GW (G₀W₀@PBE) run on ZrO2 (P42/nmc), +3.6% uniaxial strain along [110] finished: calculated bandgap energy = 5.1 eV; vs expt.: unstrained ZrO2 (tetragonal, P42/nmc): band gap = 5.8 eV
GGA-PBE run on Co3Fe (Pm-3m) finished: electronic DOS in a window of about ±0.2 eV centered on the Fermi energy = 1.037 states/eV per atom, ⟨vF⟩ = 3.348 10⁵ m/s, spin polarization ratio near the Fermi energy = -65.70 %, largest local spin magnetic moment μ_spin = 2.605 μ_B
PBE+D3(BJ) run on orthorhombic ordered MoS1.5Se0.5 (#25), +2.4% biaxial strain parallel to (010) finished: electron effective mass m* = 0.60 m₀
GGA-PBE run on ScAlSi2O7 (C2), -0.75% biaxial strain in the (100) plane finished: maximum first-shell bond length around aluminum = 1.992 angstrom, strain perpendicular to the (100) plane = 0.630 %